Calculated properties

Formula; Symmetry; Method; Plasma frequency [eV]; Rms Fermi velocity [×10⁵ m/s]; Resistivity times mean free path [×10⁻¹⁶ Ω m²]; Lowest plasma frequency [eV]; Highest plasma frequency [eV]; Resistivity times mean free path along best axis [×10⁻¹⁶ Ω m²]
TaCrGa; Imma; r²SCAN; 2.26; 2.25; 22.6; 1.56; 3.01; 13.3